Computed values

Zn-Zr-Ti compound Zn2ZrTi (space group P4mm) / r2SCAN+rVV10 / atomic volume 16.9 A^3/atom
TiCrSi3C5 (space group P3m1) / HSEsol / lowest optical phonon frequency at Γ (imaginary shown as negative) 86.97 cm^-1